Computed values

[GGA-PBEsol] dipotassium diselenide (Immm, orthorhombic): crystallographic density D_x = 2.787 g/cm³, mean NN distance = 2.853 angstrom, a-axis length = 4.954 angstrom, c-axis lattice parameter = 8.967 angstrom, K-site bond length averaged over the 5 nearest neighbours = 3.304 angstrom
[r2SCAN meta-GGA] GaAlCaTe₄ (Ama2, orthorhombic): crystallographic density D_x = 4.787 g/cm³, mean NN distance = 2.737 angstrom, a-axis length = 11.54 angstrom, lattice constant b = 11.52 angstrom, c-axis lattice parameter = 6.758 angstrom, average distance from Al to its 4 nearest neighbors = 2.637 angstrom
[r2SCAN meta-GGA] Y₂SrP (R3̄m, rhombohedral): crystallographic density D_x = 3.612 g/cm³, mean NN distance = 3.061 angstrom, a-axis length = 3.981 angstrom, c-axis lattice parameter = 29.78 angstrom, Sr-site bond length averaged over the 12 nearest neighbours = 4.062 angstrom
[r2SCAN meta-GGA] MoTaSi (Cmcm, orthorhombic): crystallographic density D_x = 10.81 g/cm³, mean NN distance = 2.560 angstrom, a-axis length = 3.788 angstrom, lattice constant b = 9.439 angstrom, c-axis lattice parameter = 5.242 angstrom, Mo-site bond length averaged over the 6 nearest neighbours = 2.559 angstrom
[r2SCAN meta-GGA] ZrAlSiN (P6₃mc, hexagonal): crystallographic density D_x = 4.924 g/cm³, mean NN distance = 2.263 angstrom, a-axis length = 2.932 angstrom, c-axis lattice parameter = 14.52 angstrom, Zr-site bond length averaged over the 3 nearest neighbours = 2.483 angstrom
[GGA-PBEsol] CoMnO3 (R3): crystallographic density D_x = 6.243 g/cm³, mean NN distance = 1.883 angstrom, a-axis length = 4.765 angstrom, c-axis lattice parameter = 13.14 angstrom, Mn-site bond length averaged over the 6 nearest neighbours = 1.919 angstrom
[HSE06 hybrid DFT] Mg₂Be₂OTe₃ (P4̄m2, tetragonal): crystallographic density D_x = 4.396 g/cm³, mean NN distance = 2.386 angstrom, a-axis length = 3.909 angstrom, c-axis lattice parameter = 11.50 angstrom, O-site bond length averaged over the 4 nearest neighbours = 2.022 angstrom
[r2SCAN meta-GGA] AlGaMg (I4mm, tetragonal): crystallographic density D_x = 3.707 g/cm³, mean NN distance = 2.846 angstrom, a-axis length = 3.010 angstrom, c-axis lattice parameter = 11.97 angstrom, Ga-site bond length averaged over the 12 nearest neighbours = 2.919 angstrom
[r2SCAN meta-GGA] PbAuNi₂ (Fm3̄m, cubic): crystallographic density D_x = 14.18 g/cm³, mean NN distance = 2.707 angstrom, a-axis length = 6.251 angstrom, Pb-site bond length averaged over the 8 nearest neighbours = 2.707 angstrom
[r2SCAN meta-GGA] PtRh₂Cu₃ (P3m1, trigonal): crystallographic density D_x = 12.51 g/cm³, mean NN distance = 2.575 angstrom, a-axis length = 2.670 angstrom, c-axis lattice parameter = 12.72 angstrom, Cu-site bond length averaged over the 12 nearest neighbours = 2.623 angstrom
[r2SCAN meta-GGA] CSi4 (C2/m): crystallographic density D_x = 2.634 g/cm³, mean NN distance = 2.012 angstrom, a-axis length = 11.86 angstrom, lattice constant b = 3.494 angstrom, c-axis lattice parameter = 8.737 angstrom, interaxial angle β in the conventional cell = 120.0 degrees
[HSE06 hybrid DFT] LiClF (I4/mmm, tetragonal): crystallographic density D_x = 2.213 g/cm³, mean NN distance = 1.896 angstrom, a-axis length = 3.140 angstrom, c-axis lattice parameter = 18.69 angstrom, Li-site bond length averaged over the 5 nearest neighbours = 2.149 angstrom